crystal & symmetry & functional & energy of mixing from ScGaAl2N4 and ScGaY2N4 in the Pm structure [meV/atom] \\
\hline
ScGaYAlN4 & Pm & LDA & 10.80 \\